Simulation summary

AgAt2Li [P3m1]
functional: r2SCAN with spin–orbit coupling
hole-band spin splitting: 1 meV
conduction-band spin splitting: 13 meV
conduction-band spin-splitting coefficient α: 0.63 eV Å

Cs2Se5 [C2/m]
functional: r2SCAN with spin–orbit coupling
hole-band spin splitting: 0.00 meV
spin-splitting coefficient αVB: 0.00 eV Å
conduction-band spin splitting: 0.00 meV
conduction-band spin-splitting coefficient α: 0.00 eV Å

Ba2BiO6V [Cmc2_1]
functional: r2SCAN with spin–orbit coupling
hole-band spin splitting: 1 meV
conduction-band spin splitting: 9 meV

AgBiGe2Se6 [C2/c]
functional: r2SCAN with spin–orbit coupling
hole-band spin splitting: 0.00 meV
spin-splitting coefficient αVB: 0.00 eV Å
conduction-band spin splitting: 0.00 meV
conduction-band spin-splitting coefficient α: 0.00 eV Å

sodium aluminum molybdate [P-3m1]
functional: r2SCAN with spin–orbit coupling
hole-band spin splitting: 0.00 meV
spin-splitting coefficient αVB: 0.00 eV Å
conduction-band spin splitting: 0.00 meV
conduction-band spin-splitting coefficient α: 0.00 eV Å

La3YN4 [P2/c]
functional: r2SCAN with spin–orbit coupling
hole-band spin splitting: 0.00 meV
spin-splitting coefficient αVB: 0.00 eV Å
conduction-band spin splitting: 0.00 meV
conduction-band spin-splitting coefficient α: 0.00 eV Å

CdGa2Br2Cl6 [P-3]
functional: r2SCAN with spin–orbit coupling
hole-band spin splitting: 0.00 meV
spin-splitting coefficient αVB: 0.00 eV Å
conduction-band spin splitting: 0.00 meV
conduction-band spin-splitting coefficient α: 0.00 eV Å

C4H8ClF2NO2 [P2_1/c]
functional: r2SCAN with spin–orbit coupling
hole-band spin splitting: 0.00 meV
spin-splitting coefficient αVB: 0.00 eV Å
conduction-band spin splitting: 0.00 meV
conduction-band spin-splitting coefficient α: 0.00 eV Å

N2SnSr [I-42d]
functional: r2SCAN with spin–orbit coupling
hole-band spin splitting: 0.00 meV
conduction-band spin splitting: 0.00 meV

B2Cl8Sr [C2/c]
functional: r2SCAN with spin–orbit coupling
hole-band spin splitting: 0.00 meV
spin-splitting coefficient αVB: 0.00 eV Å
conduction-band spin splitting: 0.00 meV
conduction-band spin-splitting coefficient α: 0.00 eV Å

Ba2CuZn2P3 [P63/mmc]
functional: r2SCAN with spin–orbit coupling
hole-band spin splitting: 0.00 meV
spin-splitting coefficient αVB: 0.00 eV Å
conduction-band spin splitting: 0.00 meV
conduction-band spin-splitting coefficient α: 0.00 eV Å

BaSrIn2Cl6 [R3]
functional: r2SCAN with spin–orbit coupling
hole-band spin splitting: 6 meV
conduction-band spin splitting: 36 meV
conduction-band spin-splitting coefficient α: 0.27 eV Å

Cl6CsRb2Sb [R3]
functional: r2SCAN with spin–orbit coupling
hole-band spin splitting: 0.00 meV
spin-orbit split-off energy of the conduction band: 0.55 eV
conduction-band spin splitting: 23 meV
conduction-band spin-splitting coefficient α: 0.17 eV Å

C22H24O6S2 [P-1]
functional: r2SCAN with spin–orbit coupling
hole-band spin splitting: 0.00 meV
spin-splitting coefficient αVB: 0.00 eV Å
conduction-band spin splitting: 0.00 meV
conduction-band spin-splitting coefficient α: 0.00 eV Å

CdCsH5Rb2 [I4/mcm]
functional: r2SCAN with spin–orbit coupling
hole-band spin splitting: 0.00 meV
spin-splitting coefficient αVB: 0.00 eV Å
conduction-band spin splitting: 0.00 meV
conduction-band spin-splitting coefficient α: 0.00 eV Å

K2WSe4 [Pnma]
functional: r2SCAN with spin–orbit coupling
hole-band spin splitting: 0.00 meV
spin-splitting coefficient αVB: 0.00 eV Å
conduction-band spin splitting: 0.00 meV
conduction-band spin-splitting coefficient α: 0.00 eV Å

C8H30N4O12P4 [P-1]
functional: r2SCAN with spin–orbit coupling
hole-band spin splitting: 0.00 meV
spin-splitting coefficient αVB: 0.00 eV Å
conduction-band spin splitting: 0.00 meV
conduction-band spin-splitting coefficient α: 0.00 eV Å

C7H17NaO10 [P21]
functional: r2SCAN with spin–orbit coupling
hole-band spin splitting: 0.00 meV
conduction-band spin splitting: 0.00 meV

Br6InKPb2 [R3]
functional: r2SCAN with spin–orbit coupling
hole-band spin splitting: 0.00 meV
spin-splitting coefficient αVB: 0.06 eV Å
conduction-band spin splitting: 250 meV
conduction-band spin-splitting coefficient α: 1.6 eV Å

Cl6InKMg [P-31c]
functional: r2SCAN with spin–orbit coupling
hole-band spin splitting: 0.00 meV
spin-splitting coefficient αVB: 0.00 eV Å
conduction-band spin splitting: 0.00 meV
conduction-band spin-splitting coefficient α: 0.00 eV Å

C20H39N5O7 [P1]
functional: r2SCAN with spin–orbit coupling
hole-band spin splitting: 0.00 meV
conduction-band spin splitting: 0.00 meV

F6In3Li [Fm-3m]
functional: r2SCAN with spin–orbit coupling
hole-band spin splitting: 0.00 meV
spin-splitting coefficient αVB: 0.00 eV Å
conduction-band spin splitting: 0.00 meV
conduction-band spin-splitting coefficient α: 0.00 eV Å

AcFO4S [C2/m]
functional: r2SCAN with spin–orbit coupling
hole-band spin splitting: 0.00 meV
spin-splitting coefficient αVB: 0.00 eV Å
conduction-band spin splitting: 0.00 meV
conduction-band spin-splitting coefficient α: 0.00 eV Å

Br2H2Si [Fdd2]
functional: r2SCAN with spin–orbit coupling
hole-band spin splitting: 0.00 meV
spin-splitting coefficient αVB: 0.08 eV Å
conduction-band spin splitting: 16 meV